Computed values

(101) Sc₄TiIr₅ surface (P4/mmm), 12.2 Å slab
functional: SCAN+rVV10
N(E) within ~0.2 eV of E_F: 0.492 states/eV per atom

(100) MgYSn₂ surface (I4/mmm), 4.5 Å slab
functional: DFT (LDA)
remark: doubtful
N(E) within ~0.2 eV of E_F: 0.876 states/eV per atom

nickel monosilicide, (001) film, thickness ≈ 8 Å, Co substituted for the outermost Ni
functional: DFT-PBEsol
N(E) within ~0.2 eV of E_F: 0.418 states/eV per atom

(101̄0) La₃RhPt₂In₃ surface (P6̄2m), 13.3 Å slab
functional: r2SCAN+SOC
N(E) within ~0.2 eV of E_F: 0.664 states/eV per atom

CrIr₂ (Cmcm)
functional: SCAN+rVV10
N(E) within ~0.2 eV of E_F: 0.664 states/eV per atom

ScZrPtPd, (110) film, thickness ≈ 9 Å, Ag substituted for the outermost Pd
functional: DFT (LDA)
N(E) within ~0.2 eV of E_F: 0.934 states/eV per atom

(110) Co₂Pd₃Ni₄ surface (C2/m), 10.2 Å slab
functional: HSE12
N(E) within ~0.2 eV of E_F: 0.196 states/eV per atom
spin polarization near the Fermi level: 7.29 %
highest spin moment of any atom: 2.464 μB

(101) Ti₃RhPt₂ surface (P4/mmm), 10.9 Å slab
functional: DFT (r2SCAN)
N(E) within ~0.2 eV of E_F: 0.991 states/eV per atom

(001) AgS₂ surface (Pa3̄), 15.3 Å slab
functional: HISS+SOC
N(E) within ~0.2 eV of E_F: 0.390 states/eV per atom

Co3PtPd2 (C2/m), (100) surface, 10.9 Å film
functional: hybrid DFT (HSE06)
N(E) within ~0.2 eV of E_F: 0.387 states/eV per atom
spin polarization near the Fermi level: -31.99 %
highest spin moment of any atom: 2.410 μB

Pt₄CuSn (C2/m)
functional: DFT (r2SCAN)
N(E) within ~0.2 eV of E_F: 0.466 states/eV per atom

(101̄0) Ti₆PtTe₂ surface (P6̄2m), 18.7 Å slab
functional: r2SCAN+SOC
N(E) within ~0.2 eV of E_F: 0.966 states/eV per atom